[scalar-relativistic r2SCAN] an isolated pair of neutral Si and K atoms, lowest electronic state found, spin-unrestricted: net number of unpaired spins at a separation of 0.15 Å = 3, net number of unpaired spins at a separation of 0.2 Å = 1, net number of unpaired spins at a separation of 0.25 Å = 1, net number of unpaired spins at a separation of 0.3 Å = 1, net number of unpaired spins at a separation of 0.35 Å = 1, net number of unpaired spins at a separation of 0.4 Å = 1